First-principles data

Q: What does HSE give for the Ba-Sn pair (Ba$_{Hf}$–Sn$_{Hf}$) in baddeleyite-type hafnium oxide (in its lowest form at each charge) (remark: the supercell may bias an open shell's anisotropy; not checked against measurements)?
A: The transition level above the valence band top at a hydrostatic volume change of -1.5% (-1/-2) is 1.768 eV, the transition level above the valence band top at a hydrostatic volume change of +1.5% (-1/-2) is 1.692 eV, the transition level above the valence band top at +2% biaxial strain in the (001) plane (-1/-2) is 1.625 eV, the transition level above the valence band top at -1% strain under uniaxial stress along [100] (-1/-2) is 1.807 eV and the transition level above the valence band top at +1% strain under uniaxial stress along [100] (-1/-2) is 1.648 eV.

Q: What does GGA-PBEsol give for the band of the Mo-N stretch of NH2 bonded to Mo (mixed with the motion of the slab's own bonds; one mode per cell) at the reacting site after the step O-MoOCl3* + NH3 → O-MoOCl2(NH2)* + HCl (earlier: MoOCl4 binds at O-H and loses Cl as HCl) on low-cristobalite SiO$_2$(101) (single-silanol coverage: 4.9 nm⁻²) (1.6 nm² cell) (remark: not checked against measurements; the product may have lower forms; less sure, as it couples to atoms that were held; rough, from few k-points)?
A: The infrared intensity (per cell, summed over both in-plane directions) is 56 km/mol.